## MoWTi4Al6 [Cm]
MS-PBEl results
remark: doubtful: it includes the strain energy of another functional's geometry
mixing enthalpy with respect to Amm2 WTi2Al3 and Amm2 MoTi2Al3: -0.050 meV atom⁻¹